DFT results

r²SCAN with semicore states run on a-InGaZnO4 obtained at a quenching rate of 3 K ps⁻¹, 24 In atoms, non-defective cell, melt-quench realization 2 (remark: such values missed their lab check, which had only other elements; a learned potential made the glass) finished: mean size of the quadrupole coupling C_Q of ¹¹⁵In (over all) = 229 MHz, mean size of the quadrupole coupling C_Q of ¹¹⁵In (over the 10 bonded to 5 O) = 223 MHz, mean size of the quadrupole coupling C_Q of ¹¹⁵In (over the 11 bonded to 6 O) = 212 MHz